Simulation summary

The magnesium-zinc pair (MgAl–ZnAl) in alpha-Al2O3 (R-3c, no. 167) (charge 0, spin 1, about C1 symmetry, nucleus: O with 3 Al at 1.86 to 1.95 Å and 1 Zn at 2.07 Å, 2.55 Å from the atom with the most spin) was studied in DD-PBE0 on HSE06 geometries (remark: the sign means little, as η is near 1), where its quadrupole coupling eQVzz/h of ¹⁷O equals -2.52 MHz. Within DD-PBE0 on HSE06 geometries, the lanthanum-lanthanum pair (LaHf–LaHf) in hafnon (HfSiO4) (charge -1, spin 1/2, about C2h symmetry, nucleus: O with 1 Si at 1.61 Å, 1 Hf at 2.16 Å and 1 La at 2.27 Å, 4.18 Å from the atom with the most spin, mean of 2 alike) (remark: the sign means little, as η is near 1) is found to have a quadrupole coupling eQVzz/h of ¹⁷O of -2.59 MHz. Within r²SCAN on HSE06 geometries, the silicon-vacancy pair (SiLa–VLa) in hexagonal La2O3 (P-3m1, no. 164) (charge -1, spin 1/2, about C1 symmetry, nucleus: O with 1 O at 2.40 Å and 4 La at 2.48 to 3.04 Å, with the most spin) (remark: this charge is never the stable one) is found to have a quadrupole coupling eQVzz/h of ¹⁷O of -12.0 MHz and a net spin on the atom (in its Voronoi cell) of 0.705 electrons. The lutetium-zirconium pair (LuHf–ZrHf) in baddeleyite-type HfO2 (charge +1, spin 1, about C1 symmetry, nucleus: O with 3 Hf at 2.04 to 2.17 Å, 2.61 Å from the atom with the most spin) was studied in r²SCAN on HSE06 geometries, where its quadrupole coupling eQVzz/h of ¹⁷O equals -2.26 MHz and its net spin on the atom (in its Voronoi cell) equals 0.137 electrons. The magnesium-molybdenum pair (MgIn–MoIn) in bixbyite In2O3 (Ia-3, no. 206) (charge +1, spin 1/2, on the In site with 6 O at a mean 2.18 Å and the In site with 6 O at a mean 2.19 Å, about C1 symmetry, nucleus: O with 1 Mo at 1.94 Å and 3 In at 2.29 to 2.32 Å, 1.94 Å from the atom with the most spin) was studied in r²SCAN on HSE06 geometries, where its quadrupole coupling eQVzz/h of ¹⁷O equals 2.66 MHz and its net spin on the atom (in its Voronoi cell) equals 0.049 electrons. Rh on Zr's site in monoclinic ZrO2 (P21/c) (charge -2, spin 1/2, about C1 symmetry, nucleus: O with 3 Zr at 2.04 to 2.20 Å, 4.63 Å from the atom with the most spin) was studied in hybrid DFT (HSE06) (remark: this charge is never the stable one; the sign means little, as η is near 1), where its quadrupole coupling eQVzz/h of ¹⁷O equals -0.92 MHz and its field-gradient asymmetry η equals 0.94. Sc on Hf's site next to Ti on Hf's site in HfZrO4 (Pc) (polar orthorhombic phase, Hf and Zr in alternate (001) planes, charge 0, spin 1/2, about C1 symmetry, nucleus: O with 1 Ti at 1.86 Å, 1 Zr at 2.26 Å and 1 Hf at 2.41 Å, 2.4 Å from the atom with the most spin) was studied in PBEsol on HSE06 geometries (remark: a lower, rearranged state exists; the sign means little, as η is near 1), where its quadrupole coupling eQVzz/h of ¹⁷O equals 2.47 MHz. The fluorine-fluorine pair (FO–FO) in rutile (TiO2) (charge +1, spin 1/2, about C1 symmetry, nucleus: O with 3 Ti at 1.86 to 2.02 Å, 2.02 Å from the atom with the most spin) was studied in hybrid DFT (HSE06) (remark: this charge is never the stable one; the sign means little, as η is near 1), where its quadrupole coupling eQVzz/h of ¹⁷O equals 1.26 MHz and its field-gradient asymmetry η equals 0.95. Within r²SCAN on HSE06 geometries, the arsenic-silicon pair (AsGe–SiGe) in rutile GeO2 (P42/mnm, no. 136) (charge 0, spin 1/2, about C2v symmetry, nucleus: O with 1 Si at 1.78 Å, 1 Ge at 1.93 Å and 1 As at 1.95 Å, 1.95 Å from the atom with the most spin, mean of 2 alike) (remark: this charge is never the stable one) is found to have a quadrupole coupling eQVzz/h of ¹⁷O of 7.78 MHz and a net spin on the atom (in its Voronoi cell) of 0.095 electrons. Within hybrid DFT (HSE06), interstitial C in beta-Ga2O3 (C2/m) (charge +1, spin 1/2, about C1 symmetry, nucleus: O with 1 C at 1.40 Å and 2 Ga at 1.93 to 2.10 Å, 1.4 Å from the atom with the most spin) (remark: this charge is never the stable one; the sign means little, as η is near 1) is found to have a quadrupole coupling eQVzz/h of ¹⁷O of -6.92 MHz and a field-gradient asymmetry η of 0.90. A gold substitutional on magnesium (AuMg) in MgO (Fm-3m, no. 225) (charge +2, spin 1/2, about D4h symmetry, nucleus: O with 5 Mg at 2.08 to 2.13 Å and 1 Au at 2.21 Å, 2.21 Å from the atom with the most spin, mean of 2 alike) was studied in r²SCAN on HSE06 geometries, where its quadrupole coupling eQVzz/h of ¹⁷O equals -5.00 MHz and its net spin on the atom (in its Voronoi cell) equals 0.232 electrons. Within r²SCAN on HSE06 geometries, the oxygen-silicon pair (OC–SiC) in 4H-SiC (4H polytype, charge +1, spin 1/2, on the hexagonal site of C and the quasi-cubic site of C, about Cs symmetry, nucleus: O with 3 Si at 1.78 to 1.81 Å, part of the defect, 2.7 Å from the atom with the most spin) (remark: this charge is never the stable one) is found to have a quadrupole coupling eQVzz/h of ¹⁷O of 6.45 MHz and a net spin on the atom (in its Voronoi cell) of 0.102 electrons. A rhodium substitutional on titanium (RhTi) in antiferrodistortive SrTiO3 (charge 0, spin 1/2, about C1 symmetry, nucleus: O with 2 Ti at 1.88 to 2.03 Å and 2 Sr at 2.65 to 2.69 Å, 4.25 Å from the atom with the most spin) was studied in r²SCAN on HSE06 geometries (remark: some of the distortion may be the host's own), where its quadrupole coupling eQVzz/h of ¹⁷O equals -0.86 MHz and its net spin on the atom (in its Voronoi cell) equals 0.012 electrons. Within r²SCAN on HSE06 geometries, the boron-sulfur pair (BSi–SO) in alpha-quartz SiO2 (charge +2, spin 1/2, about C1 symmetry, nucleus: O with 1 B at 1.33 Å and 1 Si at 1.65 Å, 2.96 Å from the atom with the most spin) is found to have a quadrupole coupling eQVzz/h of ¹⁷O of -5.94 MHz and a net spin on the atom (in its Voronoi cell) of 0.024 electrons.